First-principles data

MACE-MPA-0 (machine-learned potential) predicts that Au3 Mn2 Ni3 (No. 47) has a formation energy of -0.05 eV per atom.
SevenNet-l3i5 (machine-learned potential) gives C2 Hf4 In1 Sb1 (No. 187) a formation energy of -0.80 eV per atom.